Calculated properties

Task: estimate the mBEEF result for Rb4Li4TeSe3 in I4mm.
Answer: mixing energy relative to RbLiTe and RbLiSe in the P4/nmm structure 10.47 meV per atom